Calculated properties

rev-vdW-DF2 predicts that the N-terminated (10-11) surface of epsilon-phase TaN containing one Sc-on-Ta point defect at a depth of 0.9 Å has a height of Sc above the clean surface's top atoms of -0.71 Å, a displacement of Sc from the lattice site of 0.17 Å, a distance from Sc to the nearest N of 2.12 Å, a distance from Sc to the nearest Ta of 3.01 Å, a Bader charge of Sc of 1.59 e and a largest displacement of a host atom of 0.21 Å.